DFT results

compound & symmetry & theory & magnetic moment [μB/atom] \\
\hline
Fe3V2W(PO4)6 & R3 & r2SCAN+U & 0.11 \\
Zn2PtTi3 & P4mm & DFT (r2SCAN) & 0.00 \\
AuPbAg2Cl6 & P-1 & r2SCAN+rVV10 & 0.00 \\
U2CsS4 & P2/m & r2SCAN+rVV10 & 0.71 \\